With DFT-r2SCAN, we obtain for FePtBi₆ [C2/m] a DOS near E_F (about ±0.4 eV) of 0.441 states/eV per atom.

With DFT-r2SCAN, we obtain for CoCu₆Al₇ [P2/m] (ε_biax = +1.5% in the (001) plane) (remark: doubtful: the k-mesh, or the interpolation on it, may be too coarse) a DOS near E_F (about ±0.4 eV) of 0.249 states/eV per atom.

Calculations on NbMoSe₄ [P3̄m1] (uniaxial strain ∥ [112̄0]: +1.5%) with HSE06+D3(BJ) yield a DOS near E_F (about ±0.4 eV) of 0.301 states/eV per atom.

With DFT-HSE06, we obtain for Pb₃ZnHg₂Te₆ [Cmmm] a DOS near E_F (about ±0.4 eV) of 0.264 states/eV per atom.

With DFT-HSE06, we obtain for MoPt₄S₆Se₄ [P3m1] a DOS near E_F (about ±0.4 eV) of 0.106 states/eV per atom.

With optB88-vdW, we obtain for Au₂Sn₂Te₃ [Cmce] a DOS near E_F (about ±0.4 eV) of 0.209 states/eV per atom.

With SG4, we obtain for TiNbMo14 [Cmmm] a DOS near E_F (about ±0.4 eV) of 0.591 states/eV per atom.

With DFT (LDA), we obtain for La₂SbTe [Cmme] a DOS near E_F (about ±0.4 eV) of 0.409 states/eV per atom.